According to r2SCAN+SOC, MoMn₂Co [Fm3̄m] has a spin magnetisation of 1.20 T. At the r2SCAN+SOC level, MgCoNiSn [F4̄3m] shows a spin magnetisation of 0.29 T. According to r2SCAN+SOC, CaCr₂Al₂₀ [Fd3̄m] has a spin magnetisation of 0.10 T. According to r2SCAN+SOC, ZrFeAl [Amm2] has a spin magnetisation of 0.12 T. At the r2SCAN+SOC level, NbVMoFe [F-43m] shows a spin magnetisation of 0.15 T. At the r2SCAN+SOC level, CeCo₉Si₄ [I4/mcm] shows a spin magnetisation of 0.74 T. At the r2SCAN+SOC level, C16H20Gd2O20S2 [P-1] shows a spin magnetisation of 0.28 T. At the r2SCAN+SOC level, Sc₆FeGe₂ [P6̄2m] shows a spin magnetisation of 0.06 T. At the r2SCAN+SOC level, CsGdW₂O₈ [P3̄m1] shows a spin magnetisation of 0.31 T. According to r2SCAN+SOC, NiMn₂Se₄ [Fd3̄m] has a spin magnetisation of 0.50 T. According to r2SCAN+SOC, RbBe₂MoF₈ [R3̄] has a spin magnetisation of 0.21 T. At the r2SCAN+SOC level, MgTaFe₄ [F4̄3m] shows a spin magnetisation of 1.05 T. According to r2SCAN+SOC, Mg₂Ni₆B [Fm3̄m] has a spin magnetisation of 0.07 T. According to r2SCAN+SOC, FeCo₅In₄ [P4/mmm] has a spin magnetisation of 0.46 T. According to r2SCAN+SOC, Na₂GaMoF₈ [Cmmm] has a spin magnetisation of 0.22 T. According to r2SCAN+SOC, TiFe3Ni12 [P4/mmm] has a spin magnetisation of 1.08 T. According to r2SCAN+SOC, MnNiRhIn [F4̄3m] has a spin magnetisation of 1.00 T. According to r2SCAN+SOC, FeCo3Ga2 [P4/mmm] has a spin magnetisation of 0.85 T. At the r2SCAN+SOC level, ZrVZn₄ [F4̄3m] shows a spin magnetisation of 0.36 T. According to r2SCAN+SOC, V₆FeGa [Pm3̄] has a spin magnetisation of 0.08 T. At the r2SCAN+SOC level, L12 TiCo3 [Pm-3m] shows a spin magnetisation of 0.72 T. At the r2SCAN+SOC level, ZnMn₂Te₄ [Fd3̄m] shows a spin magnetisation of 0.50 T. At the r2SCAN+SOC level, TiFeNi6 [P4/mmm] shows a spin magnetisation of 0.69 T. At the r2SCAN+SOC level, TiFe₄Ga [F4̄3m] shows a spin magnetisation of 1.09 T.